| crystal | symmetry | system | functional | remark | result |
|---|---|---|---|---|---|
| MgHgZnTe3 | Cm | - | DFT (PBEsol) | - | minimum optical phonon frequency ω_min at the Γ point (imaginary modes negative) 30.13 cm^-1 |
| PtNi6Sn | P-6m2 | neutral Ni vacancy (site 1 of 2), 24-atom cell, from the pure elements | r²SCAN+rVV10 | doubtful: it includes the strain energy of another functional's geometry | defect formation energy 1.06 eV |
| MgAg₂GeS₄(100) surface | I4̄ | film 11.3 angstroms in thickness | r²SCAN+rVV10 | - | E_vac − E_VBM 6.30 eV |
| β-PtAl(110) surface | - | film 4.3 angstroms in thickness | DFT (PBEsol) | - | electronic density of states near the Fermi level (within about 0.2 eV) 0.590 states/eV per atom |